First-principles data

1. Ta4Nb8O28BrF3 [Cmmm]: hybrid DFT (HSE06) magnetic moment per atom 0.00 μB/atom
2. Ca3SbAs [Pmmn]: r2SCAN+rVV10 magnetic moment per atom 0.00 μB/atom